{"formula": "4H-silicon carbide", "case": "Ti_Si–F_C pair, 4H polytype, charge 0, spin 1/2, on the hexagonal site of Si and the quasi-cubic site of C, about Cs symmetry, nucleus: Si with 4 C at 1.86 to 1.91 Å, 3.09 Å from the atom with the most spin, mean of 2 alike", "xc": "HSE", "remark": "the isotropic part lacks core polarization", "isotropic ²⁹Si hyperfine coupling a [MHz]": -7.64, "axial ²⁹Si hyperfine coupling b (A∥ = a + 2b) [MHz]": 0.35}